[HSE06 hybrid DFT] BaPbIrGe2 [I4mm]: formation energy = -0.46 eV atom⁻¹
[DFT-LDA] Ge6 H12 N3 O1 P1 [R3m, no. 160] (remark: doubtful: it includes the strain energy of another functional's geometry): formation energy = -0.08 eV atom⁻¹
[PET-OMat-S (machine-learned potential)] CoAgInBi [Pmn21]: formation energy = 0.20 eV atom⁻¹
[PET-MAD-S 1.6 (machine-learned potential)] As1 Ca2 Cu2 P1 [P-6m2, no. 187]: formation energy = -0.97 eV atom⁻¹